DFT results

At the r2SCAN+rVV10 level, a Br atom (bonded to Ti of the surface; one of 2 alike) of reacted SiBr4 (split into Br2Si (on Si and Ti) and 2 × Br (on Ti)) on TiSi$_{2}$(001) (Strukturbericht C54, clean surface) (areal coverage of 0.64 per square nanometer) (remark: the thin slab distorts; the surface is metastable, as it has a lower form; other products may be lower) shows a Br–Ti bond length to the surface of 2.43 angstrom and a z coordinate relative to the highest non-hydrogen atom of the slab without adsorbate of 2.5 angstrom.